Computed values

| crystal | system | functional | remark | result |
|---|---|---|---|---|
| α-cristobalite SiO2(101) slab bearing 4.9 single silanols (≡Si-OH) per square nanometer of surface | band of the bend of OH bonded to Hf and Zr (the higher in wavenumber of 2 such; one mode per cell) at the reacting site after the step Hf-O-H* + Zr(NMe2)4 → Hf-O-Zr(NMe2)3* + HNMe2 (earlier: HfCl4 binds at O-H and loses Cl as HCl, then H2O replaces the grafted group's Cl with OH, releasing HCl (three times)), 1.6 nm² cell | r²SCAN+rVV10 | the product may have lower forms | share of the named motion in the band 73 % |
| Cl_i defect in amorphous Ga-Zn oxide, cation ratio Ga:Zn = 1:1 | at a site where it rests at charge -1 as a chloride ion, with Cl bonded to Zn at 2.34 Å, Zn at 2.34 Å, Fermi level at the conduction band minimum, against ½Cl2 | DFT (r2SCAN) | a learned potential made the glass; not checked against measurements; one site in one model | formation energy (charge -1) -1.19 eV |